DFT results

Q: What does BEEF-vdW give for rhombohedral ZnAg₂Sr (R-3m, No. 166)?
A: The density of states within about 0.2 eV of the Fermi level is 0.446 states/eV per atom and the mean Fermi velocity is 7.550 10⁵ m/s.

Task: estimate the PBEsol result for a (11-20)-oriented surface of hexagonal SnBa₃N (P6₃/mmc, No. 194) (7.6 Å thick film).
Answer: density of states within about 0.2 eV of the Fermi level 0.948 states/eV per atom

Task: estimate the HISS result for a (100)-oriented surface of MoSi2-type AlAu₂ (10.0 Å thick film).
Answer: density of states within about 0.2 eV of the Fermi level 0.261 states/eV per atom

Q: What does PBEsol give for the (100) surface of Pt5Zn2Al (Pbam) (10.8 Å film)?
A: The density of states within about 0.2 eV of the Fermi level is 0.510 states/eV per atom.

Task: estimate the GAM result for a (110)-oriented surface of tetragonal GaNi₂V (P4/mmm, No. 123) (5.6 Å thick film).
Answer: density of states within about 0.2 eV of the Fermi level 1.028 states/eV per atom

Q: What does PBEsol give for a (10-10)-oriented surface of hexagonal CoNbP (P-62m, No. 189) (20.8 Å thick film)?
A: The density of states within about 0.2 eV of the Fermi level is 0.994 states/eV per atom.

Task: estimate the PBEsol result for a (110)-oriented surface of orthorhombic RhIr (Pmmn, No. 59) (6.6 Å thick film).
Answer: density of states within about 0.2 eV of the Fermi level 1.397 states/eV per atom

Task: estimate the r²SCAN+SOC result for a (11-20)-oriented surface of hexagonal ZrSc₃ (P-6m2, No. 187) (8.1 Å thick film).
Answer: density of states within about 0.2 eV of the Fermi level 1.649 states/eV per atom

Task: estimate the HISS result for tetragonal Ta₅Sb₄ (I4/m, No. 87).
Answer: density of states within about 0.2 eV of the Fermi level 0.330 states/eV per atom

Q: What does PBEsol give for the (110) surface of BaScZn2 (P4/mmm) (10.0 Å film)?
A: The density of states within about 0.2 eV of the Fermi level is 0.848 states/eV per atom.

Task: estimate the PBEsol result for the (100) surface of CaAg2GaS4 (I-42m) (10.2 Å film).
Answer: density of states within about 0.2 eV of the Fermi level 0.430 states/eV per atom

Task: estimate the N12 result for trigonal AgRh₂Sr₆ (P-31m, No. 162).
Answer: density of states within about 0.2 eV of the Fermi level 0.569 states/eV per atom